Computed values

When the reaction H* + H* → H2(g) (recombinative desorption) at neighbouring atoms of two dimers in one row (Si-H and Si-H) on Si(001)-2×1:H with one C substituent at the partner site of the first atom's dimer (A = 2.36 nm² per surface cell) is calculated with HSE06-D3(BJ)//r2SCAN+rVV10 (remark: not checked against measurements), the reaction energy with products at infinite separation is 2.43 eV, the energy change of reaction up to the adsorbed products is 2.35 eV and the product desorption energy is 0.07 eV. We ran r2SCAN+rVV10//rev-vdW-DF2 on the reaction Ru(EtCp)(dmpd)* → Ru(cyclo[C(CH2CH3)CCHCHCH])(dmpd)* + H* on Ru(10-15) (dmpd: 2,4-dimethylpentadienyl) (remark: this method puts whole depositions too far uphill) and found that its ΔE_r (each adsorbed species calculated separately) is -1.73 eV. We ran RPBE//r2SCAN+rVV10 on the reaction Hf(NMe2)3* → Hf(NMe2)2* + NMe2* (further dissociation; following Hf(NMe2)4 → Hf(NMe2)3* + NMe2*; the grafted Hf is bonded to two O of the surface) on bare amorphous InGaZnO4 (A = 1.16 nm² per surface cell) (remark: not checked against measurements; one patch of a glass that a learned potential made; other bonds change too; the initial surface has a lower form) and found that its net energy change on reaction, ΔE is 0.91 eV. We ran rev-vdW-DF2 on the reaction Si2Cl6* → SiCl2SiCl3* + Cl* on Si-terminated TaSi2(10-12) (remark: not checked against measurements) and found that its ΔE_r (each adsorbed species calculated separately) is -1.25 eV. When the reaction O-H* + Ru(acac)3 → O-Ru(acac)2* + Hacac (Ru(acac)3 = tris(acetylacetonato)ruthenium) on amorphous TiO2 with 4.1 OH per nm² (1.46 nm² cell) is calculated with optB88-vdW//r2SCAN+rVV10 (remark: not checked against measurements; one patch of a glass that a learned potential made), the energy change of reaction from isolated reactants to adsorbed products is -1.45 eV, the overall energy change of reaction from isolated reactants to isolated products is 0.39 eV, the reaction energy from the separated reactants to the separated products, with the surface annealed is -0.56 eV and the by-product desorption energy is 1.84 eV. When the reaction CH3C(C)N* → CH3CC* + N* on Mo(321) is calculated with r2SCAN+rVV10//rev-vdW-DF2 (remark: not checked against measurements), the ΔE_r (each adsorbed species calculated separately) is -0.95 eV. We ran r2SCAN+rVV10 on the reaction TiBr4 → TiBr3* + Br* (opening one of the surface's Si-Si bonds) on H-passivated Si(100)-2×1 with each dimer atom bonded to one H (A = 1.18 nm² per cell) (remark: not checked against measurements) and found that its energy change of reaction from isolated reactants to adsorbed products is 0.47 eV. When the surface reaction SiH2Cl2(a) → SiH2Cl(a) + Cl(a) on the Si termination of CoSi2(111) in the presence of 16.1 preadsorbed Si atoms per nm² (in-plane cell area 1.12 nm²) is calculated with r2SCAN+rVV10//rev-vdW-DF2 (remark: not checked against measurements), the ΔE_r (each adsorbed species calculated separately) is -1.02 eV. We ran optB88-vdW//r2SCAN+rVV10 on the reaction O-H* + Ru(EtCp)(NC4H4) → O-Ru(EtCp)* + pyrrole (Ru(EtCp)(NC4H4) = (ethylcyclopentadienyl)(pyrrolyl)ruthenium) on amorphous SiO2 surface with an OH density of 4.1 nm⁻² (A = 1.45 nm² per cell) (remark: not checked against measurements; one patch of a glass that a learned potential made; the slab has a lower form) and found that its energy change of reaction from isolated reactants to adsorbed products is -1.07 eV, its overall energy change of reaction from isolated reactants to isolated products is 0.37 eV, its reaction energy from the separated reactants to the separated products, with the surface annealed is 0.20 eV and its by-product desorption energy is 1.45 eV. We ran rev-vdW-DF2 on the reaction C2H2* → 2 CH* on Rh(211) (remark: not checked against measurements) and found that its ΔE_r (each adsorbed species calculated separately) is -0.29 eV. When the reaction Ti(CH3CH(CH3)O)* → Ti(CH3C(CH3)O)* + H* on Al-terminated Al3Ti(110) is calculated with r2SCAN+rVV10//rev-vdW-DF2 (remark: this method puts whole depositions too far uphill; may include the slab's own magnetism), the ΔE_r (each adsorbed species calculated separately) is 0.60 eV. When the etch step Cl2(g) → 2 Cl (each on 1 Al and 2 Ni) (Cl2 breaking its Cl-Cl bond) on clean (110) surface of NiAl (surface area of 0.92 nm² per cell) is calculated with r2SCAN+rVV10 (remark: not checked against measurements), the energy of reaction, separated reactants to product is -4.23 eV.